Simulation summary

Calculations on tetragonal KCmMo2O8 in I-4 with DFT (r2SCAN) yield an electron effective mass of 2.00 m_0. With DFT (r2SCAN), we obtain for monoclinic Pd5Sn in C2/m an interband contribution to ε_2 at 3 eV of 10 and an interband contribution to ε_2 at 5 eV of 5.9.